Task: estimate the r2SCAN+rVV10 result for the (01-14) surface of InAl2Sb3 in P3m1.
Answer: surface energy 0.67 J/m²

Task: estimate the r2SCAN result for the (111) surface of AgZn3 in P-4m2.
Answer: surface energy 0.98 J/m²